## (100)-oriented SrPdZnSn$_{2}$ surface (P4/nmm), 9.1 Å thick layer
rev-vdW-DF2 results
work function Φ: 4.07 eV

## Nb4W3 (R-3m), (0001) surface, 13.0 Å film
TASK results
work function Φ: 3.73 eV

## Nb3Te2 (I4/mmm), sheet, 2 layers
vdW-DF3-opt2 results
work function Φ: 4.03 eV

## (100)-oriented Mn$_{4}$Co$_{3}$Ni surface (I4/mmm), 10.0 Å thick layer
GGA-PBEsol results
work function Φ: 4.80 eV

## (001)-oriented TiNiSi-type MnCoGe surface, 10.5 Å thick layer
GGA-PBEsol results
work function Φ: 4.49 eV

## (100)-oriented U$_{2}$Ir$_{2}$In surface (P4/mbm), 3.8 Å thick layer
r²SCAN results
work function Φ: 3.12 eV

## TeAsCl (P6$_{3}$mc), free-standing 2D crystal, 3 ML
rVV10 results
remark: doubtful
work function Φ: 7.32 eV

## (010)-oriented Ag$_{4}$SiSe$_{4}$ surface (Cm), 13.2 Å thick layer
vdW-DF-cx results
work function Φ: 5.49 eV

## InSe$_{2}$, neutral In vacancy defect in a sheet, 24-site supercell
HSE results
remark: doubtful
work function Φ: 5.62 eV

## (010)-oriented Ni$_{3}$AgSn$_{2}$Sb surface (Cm), 8.2 Å thick layer
GAM results
work function Φ: 4.34 eV

## tetragonal CeC2 (I4/mmm), (110) surface, 13.1 Å film
GGA-PBEsol results
work function Φ: 2.72 eV
experiment: CeC2 (I4/mmm): work function 2.49 eV

## CaRhGa3 (I4mm), (100) surface, 12.6 Å film
r2SCAN+rVV10 results
remark: doubtful: the cell's symmetry or starting geometry may have kept it from a lower structure
work function Φ: 3.77 eV

## Y$_{2}$ZnIn, (110) surface slab, ~8 Å thick, outermost In replaced by Cd
r²SCAN results
work function Φ: 3.75 eV

## (010)-oriented Hf$_{5}$Zn surface (Cmmm), 19.4 Å thick layer
HISS results
work function Φ: 3.63 eV

## Y5ScCu4 (P4/mmm), (110) surface, 7.3 Å film
HISS results
work function Φ: 3.04 eV

## (100)-oriented La$_{3}$Cu$_{2}$Sn$_{2}$ surface (Immm), 6.6 Å thick layer
GGA-PBEsol results
work function Φ: 3.40 eV